DFT results

r²SCAN gives tetragonal Tl2PbTeBr2 (#139) a calculated band gap of 1.58 eV.
HSE06 gives trigonal Cs2CuInCl6 (#164) a calculated band gap of 2.97 eV.
r²SCAN gives YCuO3 (Pnma) a calculated band gap of 0.47 eV.
PBE predicts that orthorhombic ruthenium dinitride (RuN2) (#58) has a calculated band gap of 0.00 eV.
r²SCAN gives LiAlS2 (Pna21) a calculated band gap of 4.79 eV.
GW (G0W0 from r2SCAN) gives bertrandite Be4Si2O7(OH)2 (start: r²SCAN) a calculated band gap of 9.73 eV.
HSE06 gives TlBr (P212121) a calculated band gap of 3.04 eV. In the lab, TlBr (Pm-3m) shows a band gap of 2.7 eV.
r2SCAN+rVV10 gives trigonal KBe2F5 (#150) a calculated band gap of 8.12 eV.
DD-RSH-CAM with spin-orbit coupling gives cubic Li2Mg3Te4 (#215) a calculated band gap of 3.81 eV.
PBE predicts that monoclinic Zr5Bi3 (#15) has a calculated band gap of 0.00 eV.
HSE06 predicts that trigonal Sn2B2O3Te2 (#143) has a calculated band gap of 0.59 eV.
PBE predicts that NaBa2ReO6 (R-3) has a calculated band gap of 2.16 eV.
HSE06 gives stannite copper zinc germanium selenide a calculated band gap of 0.88 eV. In the lab, Cu2ZnGeSe4 (phase not stated) shows a band gap of 1.63 eV (direct).
r2SCAN+rVV10 gives cubic HgIn2O4 (#227) a calculated band gap of 0.67 eV.
r2SCAN+U gives trigonal NiCoF6 (#163) a calculated band gap of 1.70 eV.
PBE0 gives cubic Bi6MgZr6F44 (#216) a calculated band gap of 7.73 eV.
an optimally tuned hybrid with spin-orbit coupling predicts that monoclinic CaGaSiN3 (#9) has a calculated band gap of 5.35 eV.
r2SCAN+U predicts that tetragonal Ba2UTiO6 (#139) has a calculated band gap of 1.19 eV.
HSEsol gives PdPtS2 (Pmmm) a calculated band gap of 1.01 eV.
r²SCAN gives cubic HfCo2Zn (#225) a calculated band gap of 0.00 eV.
HSE06 gives trigonal MgMn5Te8 (#164) a calculated band gap of 0.30 eV.
HSE06 predicts that hexagonal BaThCl6 (#174) has a calculated band gap of 5.35 eV.
r²SCAN predicts that HoAu3 (C2/m) (remark: 4f levels left out) has a calculated band gap of 0.00 eV.
DD-r2SCANH with spin-orbit coupling gives cubic Cs2NaInH6 (#225) a calculated band gap of 3.36 eV.